GaAl2P3 (Cc)
functional: GFN1-xTB (tight binding)
volume: 21.8 Å^3/atom

Al2Sc4O (I4/mmm)
functional: MACE-MPA-0 (machine-learned potential)
volume: 19.2 Å^3/atom

Ce2GaAl4Si (Amm2)
functional: PBEsol
volume: 19.3 Å^3/atom

CoRu3Mo4 (I4/mmm)
functional: SevenNet-0 (machine-learned potential)
volume: 14.5 Å^3/atom